{"compound": "amorphous SiO₂ with a surface OH density of 4.1 nm⁻²", "system": "surface O atom (bonded to Si, and to Sn of the adsorbate; 0.1 Å above the adsorbate-free surface's top heavy atom; one of 2 alike) beside the adsorbed product of the step O-H* + O-SnCl3* → (O)2SnCl2* + HCl (earlier: SnCl4 binds at O-H and loses Cl as HCl), coverage 0.69 per nm²", "method": "r2SCAN ΔSCF on r2SCAN+rVV10 geometries", "remark": "its lab check passed, but had no case like this; one small patch, and a learned potential made the glass; the surface is metastable, as it has a lower form; the product may have lower forms", "O 1s core ionization energy (relative to the vacuum level of the surface with no adsorbate, calibrated using one experimental peak) [eV]": 537.61, "O 1s binding energy shift relative to the substrate peak [eV]": -0.60, "initial-state contribution to the O 1s core-level shift relative to the substrate peak [eV]": -0.18, "final-state contribution to the O 1s core-level shift relative to the substrate peak [eV]": -0.42}